First-principles data

Compound & Symmetry & System & Theory & Remark & ΔEf [eV] \\
\hline
Y6ScGaN8 & P2/m & Vac(Y)^× (site 3 of 4), 32-atom supercell, elemental reference states & mBEEF & doubtful: it includes the strain energy of another functional's geometry & 8.87 \\
Ba2MgSeO6 & Fm-3m & neutral Mg vacancy, 40-atom cell, from the pure elements & r²SCAN+D3(BJ) & - & 7.39 \\
La3Ir7Cu2 & C2/m & Cu(La)^× (20-fold site), 36-atom supercell, elemental reference states & GGA-PBEsol & - & 5.25 \\
CdHg3S2Te2 & Amm2 & Vac(Te)^× (next to 4 Hg), 32-atom supercell, elemental reference states & PBEsol+D3 & doubtful: it includes the strain energy of another functional's geometry & 2.53 \\
SrMg6Al2 & P4/mmm & B(i)^×, 72-atom supercell, elemental reference states & HSE & doubtful: it includes the strain energy of another functional's geometry & 1.13 \\
VW2GeSi5 & I4mm & Si(Ge)^×, 36-atom supercell, elemental reference states & r²SCAN+SOC & doubtful: it includes the strain energy of another functional's geometry & -0.56 \\
BaZnS2O8 & P-3 & Vac(O)^× (4-fold site), 36-atom supercell, elemental reference states & GGA-PBEsol & - & 3.00 \\
Li5PS & P4/mmm & Vac(S)^×, 56-atom supercell, elemental reference states & GGA-PBEsol & - & 4.36 \\
LaAgGa2Al & I-4m2 & Ag(i)^×, 25-atom supercell, elemental reference states & r²SCAN & - & 2.83 \\
Sr2Cu3Al6 & P31m & N(i)^×, 33-atom supercell, elemental reference states & GGA-PBEsol & - & -1.26 \\
Mg14AlSn & P312 & Vac(Mg)^× (next to 2 Al and 10 Mg), 48-atom supercell, elemental reference states & HSE & doubtful: it includes the strain energy of another functional's geometry & 0.66 \\
In6Ga2N5As3 & P3m1 & Vac(In)^× (site 3 of 6), 48-atom supercell, elemental reference states & GGA-PBEsol & - & 4.61 \\
ZrTa5C6 & P2/m & neutral Ta vacancy (site 3 of 3), 24-atom cell, from the pure elements & PET-OMat-S (machine-learned potential) & - & 4.55 \\
CaLaPd2As2 & P-3m1 & Vac(Pd)^×, 24-atom supercell, elemental reference states & optB88-vdW & doubtful: it includes the strain energy of another functional's geometry & 1.03 \\
Ba2TiMoO6 & Fm-3m & Vac(Ti)^×, 40-atom supercell, elemental reference states & r²SCAN & - & 5.18 \\
Hf2Rh & Fd-3m & neutral Hf-on-Rh antisite, 24-atom cell, Rh-rich & r²SCAN & - & 3.07 \\
Sr3Nb2O7 & I4/mmm & Vac(Nb)^×, 24-atom supercell, elemental reference states & GGA-PBEsol & - & 5.93 \\
Co2AgCu & I4/mmm & Vac(Co)^×, 36-atom supercell, elemental reference states & GGA-PBEsol & - & 0.71 \\
Sc3PtZn3Si2 & P31m & Xe(i)^×, 27-atom supercell, elemental reference states & r²SCAN & - & 10.47 \\
YNb2Pd9 & I4/mmm & neutral Pd vacancy (site 4 of 4), 24-atom cell, from the pure elements & r²SCAN+D3(BJ)-ATM & - & 2.07 \\
La2YRh4Sb3 & P-4m2 & neutral Rh-on-Sb antisite (5-fold site), 30-atom cell, from the pure elements & HSE & doubtful: it includes the strain energy of another functional's geometry & 2.25 \\
ScIn6AlN8 & C2/m & Vac(In)^× (site 1 of 3), 32-atom supercell, elemental reference states & r²SCAN+rVV10 & - & 5.37 \\
BaGdAuSe3 & Cmcm & Vac(Au)^×, 36-atom supercell, elemental reference states & r²SCAN & - & 0.53 \\
La2Rh4CuSn3 & P-4m2 & Vac(Rh)^× (site 1 of 3), 30-atom supercell, elemental reference states & r²SCAN+SOC & doubtful: it includes the strain energy of another functional's geometry & 1.33 \\